Compound	Symmetry	Functional	Result
intermetallic Th4Pd10In21	No. 12	DFT-r2SCAN	mean Bader basin volume (Th) 24.4 Å³; mean Bader basin volume (Pd) 21.1 Å³; mean Bader basin volume (In) 21.1 Å³
Al2 Pt2 Rh1 Zn1 Zr3	No. 38	DFT-r2SCAN	mean Bader basin volume (Zr) 13.8 Å³; mean Bader basin volume (Rh) 27.1 Å³; mean Bader basin volume (Pt) 28.0 Å³; mean Bader basin volume (Zn) 15.1 Å³; mean Bader basin volume (Al) 8.7 Å³
BiMgIrO6 (bismuth magnesium iridium oxide)	No. 163	DFT-r2SCAN	mean Bader basin volume (Bi) 14.2 Å³; mean Bader basin volume (Mg) 5.1 Å³; mean Bader basin volume (Ir) 10.7 Å³; mean Bader basin volume (O) 13.0 Å³
Bi2 Sb1 Te1	No. 166	r2SCAN+rVV10	mean Bader basin volume (Bi) 30.1 Å³; mean Bader basin volume (Sb) 33.0 Å³; mean Bader basin volume (Te) 36.1 Å³
leonardsenite (MgAlF5·2H2O)	-	DFT-r2SCAN	mean Bader basin volume (Mg) 4.5 Å³; mean Bader basin volume (Al) 3.0 Å³; mean Bader basin volume (O) 17.5 Å³; mean Bader basin volume (H) 1.8 Å³; mean Bader basin volume (F) 13.6 Å³
C6H3ClF3NO	No. 14	r2SCAN+rVV10	mean Bader basin volume (C) 8.0 Å³; mean Bader basin volume (H) 4.7 Å³; mean Bader basin volume (O) 17.6 Å³; mean Bader basin volume (N) 13.4 Å³; mean Bader basin volume (Cl) 29.8 Å³; mean Bader basin volume (F) 15.2 Å³
WNiP2 (tungsten nickel phosphide)	No. 194	DFT-r2SCAN	mean Bader basin volume (W) 13.9 Å³; mean Bader basin volume (Ni) 9.8 Å³; mean Bader basin volume (P) 15.0 Å³
Zr3Cu	Imm2	DFT-r2SCAN	mean Bader basin volume (Zr) 20.1 Å³; mean Bader basin volume (Cu) 20.9 Å³
intermetallic V11Al	No. 71	DFT-r2SCAN	mean Bader basin volume (V) 13.5 Å³; mean Bader basin volume (Al) 15.6 Å³
Cu3PdO6 (copper palladium oxide)	No. 10	DFT-r2SCAN	mean Bader basin volume (Cu) 9.0 Å³; mean Bader basin volume (Pd) 11.1 Å³; mean Bader basin volume (O) 10.5 Å³
TmFe5P3	Pnma	DFT-r2SCAN	mean Bader basin volume (Tm) 13.6 Å³; mean Bader basin volume (Fe) 10.9 Å³; mean Bader basin volume (P) 16.5 Å³
Rb2TlGaF6 (rubidium thallium gallium fluoride)	No. 225	DFT-r2SCAN	mean Bader basin volume (Rb) 27.5 Å³; mean Bader basin volume (Tl) 26.2 Å³; mean Bader basin volume (Ga) 6.4 Å³; mean Bader basin volume (F) 15.9 Å³
ordered Ba0.5Ca0.5Se	No. 194	r2SCAN+rVV10	mean Bader basin volume (Ba) 28.2 Å³; mean Bader basin volume (Ca) 14.3 Å³; mean Bader basin volume (Se) 39.5 Å³
Cr1 K1 O5 P2 S2	No. 5	DFT-r2SCAN	mean Bader basin volume (K) 21.3 Å³; mean Bader basin volume (Cr) 8.6 Å³; mean Bader basin volume (P) 4.3 Å³; mean Bader basin volume (O) 17.1 Å³; mean Bader basin volume (S) 33.0 Å³
C1 S4 Sc8 Se3	No. 166	DFT-r2SCAN	mean Bader basin volume (Sc) 10.8 Å³; mean Bader basin volume (C) 19.9 Å³; mean Bader basin volume (Se) 27.5 Å³; mean Bader basin volume (S) 25.4 Å³
NdCrO4 (neodymium chromium oxide)	No. 141	r2SCAN+U	mean Bader basin volume (Nd) 15.8 Å³; mean Bader basin volume (Cr) 7.7 Å³; mean Bader basin volume (O) 15.6 Å³
Y3CuAl3Ge2 (yttrium copper aluminum germanide)	No. 189	DFT-r2SCAN	mean Bader basin volume (Y) 15.9 Å³; mean Bader basin volume (Cu) 22.1 Å³; mean Bader basin volume (Al) 15.8 Å³; mean Bader basin volume (Ge) 29.7 Å³
FePd6Te (iron palladium telluride)	No. 123	DFT-r2SCAN	mean Bader basin volume (Fe) 10.9 Å³; mean Bader basin volume (Pd) 15.7 Å³; mean Bader basin volume (Te) 19.1 Å³
LaYAg2Sb4 (lanthanum yttrium silver antimonide)	No. 99	r2SCAN+rVV10	mean Bader basin volume (La) 22.8 Å³; mean Bader basin volume (Y) 16.7 Å³; mean Bader basin volume (Ag) 20.2 Å³; mean Bader basin volume (Sb) 30.7 Å³
Mg30CoMnO32 (magnesium cobalt manganese oxide)	No. 123	r2SCAN+U	mean Bader basin volume (Mg) 4.5 Å³; mean Bader basin volume (Co) 8.8 Å³; mean Bader basin volume (Mn) 8.9 Å³; mean Bader basin volume (O) 14.0 Å³
Ta2CuP (tantalum copper phosphide)	No. 11	DFT-r2SCAN	mean Bader basin volume (Ta) 14.4 Å³; mean Bader basin volume (Cu) 12.9 Å³; mean Bader basin volume (P) 16.2 Å³
Y2RuIr3P4 (yttrium ruthenium iridium phosphide)	No. 115	DFT-r2SCAN	mean Bader basin volume (Y) 14.2 Å³; mean Bader basin volume (Ru) 16.9 Å³; mean Bader basin volume (Ir) 19.1 Å³; mean Bader basin volume (P) 14.3 Å³
KFePdO4 (potassium iron palladium oxide)	No. 10	r2SCAN+U	mean Bader basin volume (K) 18.8 Å³; mean Bader basin volume (Fe) 7.9 Å³; mean Bader basin volume (Pd) 11.3 Å³; mean Bader basin volume (O) 13.9 Å³
C13H8Br2O	No. 37	r2SCAN+rVV10	mean Bader basin volume (C) 10.4 Å³; mean Bader basin volume (H) 5.9 Å³; mean Bader basin volume (O) 17.2 Å³; mean Bader basin volume (Br) 39.3 Å³